First-principles data

According to r2SCAN+rVV10, C11H7NO6 (space group P-1, triclinic) has a principal component of the electric field gradient at the nitrogen site of -2.16 ×10²¹ V/m², an asymmetry parameter of the electric field gradient at N of 0.27, an absolute value of eQV_zz/h at the nitrogen nucleus of 1.07 MHz and a highest-frequency N NQR line of 0.873 MHz.
At the r2SCAN+rVV10 level, RbCaPS4 (space group P21/m, monoclinic) shows a hole effective mass along the b axis of 0.61 mₑ, a hole effective mass along the a axis of 6.7 mₑ and an effective mass of holes along c* of 10 mₑ.
At the r2SCAN+U level, MgMnSc2O6 (space group R-3) shows an effective mass of electrons in the (001) plane of 9.8 mₑ and an electron effective mass along [001] of 1.9 mₑ.
At the r2SCAN level, CaInGaSn (space group Pmmm, orthorhombic) shows an absolute value of eQV_zz/h at the indium nucleus of 79.9 MHz, a highest-frequency In NQR line of 12.9 MHz, a principal component of the electric field gradient at the gallium site of 4.45 ×10²¹ V/m², an asymmetry parameter of the electric field gradient at Ga of 0.67, an absolute value of eQV_zz/h at the gallium nucleus of 18.4 MHz and a highest-frequency Ga NQR line of 9.87 MHz.
According to r2SCAN, Ac2ReO5 (space group I4/m, tetragonal) has a hole effective mass in the ab plane of 13 mₑ and a m*_h,∥c of 1.8 mₑ.
At the r2SCAN level, Ni5Ga3Sn2 (space group Cmcm) (remark: metallic, and in good metals electrons carry most of the heat) shows a B/G of 2.11, a longitudinal acoustic velocity of 5.23 km s⁻¹, a transverse sound velocity of 2.82 km s⁻¹, a mean sound velocity v_m of 3.15 km s⁻¹, a Θ_D of 388 K and a theoretical minimum κ_L of 1.0 W/mK.
According to r2SCAN+rVV10, C10H20I2Si2 (space group P-1, triclinic) has an average volume per atom of 11.6 Å³ per atom.
At the r2SCAN+rVV10 level, K2AgI3 (space group Pnma, orthorhombic) shows an electron effective mass m_n* (density of states) of 0.33 mₑ, an effective density of states for electrons at T = 300 K of 4.7e+18 cm⁻³, an energy difference between the first and second conduction bands of 0.27 eV, an effective mass (holes) of 5.3 mₑ, a valence band DOS mass of 6.4 mₑ and an effective DOS N_v (T = 300 K) of 4.1e+20 cm⁻³.